Computed values

At the HSE06 level, Sr2ZnPAs in P21/m shows a mean distance from Zn to its 3 nearest neighbours of 2.451 Å.
At the PBEsol level, Bi5ZnBa4 in C2/m, No. 12 shows a mean distance from Zn to its 3 nearest neighbours of 2.900 Å and a mean distance from Bi to its 3 nearest neighbours of 3.261 Å.